Calculations on C<sub>15</sub>H<sub>10</sub>O<sub>2</sub> (space group P-1, No. 2) (under an applied pressure of 1.5 GPa) with r2SCAN0 yield a calculated band gap of 3.1 eV.

Calculations on Sr<sub>2</sub>Ga<sub>2</sub>Bi (space group Cmmm, No. 65) (in the Sr<sub>2</sub>Sn<sub>2</sub>Bi lattice) with mBEEF yield a calculated band gap of 0.0 eV.

With evGW0@r2SCAN, we obtain for Bi<sub>3</sub>SbSe<sub>2</sub>Te<sub>4</sub> (space group Pm, No. 6) ((010) in-plane biaxial strain of -1%) a calculated band gap of 0.5 eV.

Calculations on AlAsS<sub>2</sub> (space group P2/c, No. 13) (under an applied pressure of 6 GPa) with HSE06 hybrid DFT yield a calculated band gap of 0.0 eV.

Calculations on CdRuNi<sub>2</sub>C (space group P4/mmm, No. 123) with r2SCAN meta-GGA yield a calculated band gap of 0.0 eV.

With DFT (PBEsol), we obtain for BaZnPb<sub>2</sub> (space group I4/mmm, No. 139) (+1.5% strain along [110], no Poisson relaxation) a calculated band gap of 0.0 eV.

Calculations on Sc<sub>3</sub>Zr<sub>3</sub>MnSb<sub>2</sub> (space group P-62m, No. 189) (under an applied pressure of 1 GPa) with DFT (PBEsol) yield a calculated band gap of 0.0 eV.

Calculations on Ba<sub>6</sub>Pt<sub>5</sub>O<sub>15</sub> (space group R32, No. 155) with HSE12s (remark: doubtful: a missing or small moment may come from starting with too little spin, or none) yield a calculated band gap of 1.4 eV.